{"formula": "gaseous ZrCl3(OSiH3)", "case": "name: trichloro(siloxo)zirconium", "xc": "binary-encounter-Bethe (BEB) theory on G0W0 levels//ωB97X-D3(BJ)", "remark": "not checked against measurements", "Maxwellian electron-impact ionization rate coefficient at Te = 2 eV [m³/s]": 3e-16, "Maxwellian electron-impact ionization rate coefficient at Te = 3 eV [m³/s]": 3.2e-15, "Maxwellian electron-impact ionization rate coefficient at Te = 5 eV [m³/s]": 2.4e-14, "Maxwellian electron-impact ionization rate coefficient at Te = 10 eV [m³/s]": 1.4e-13}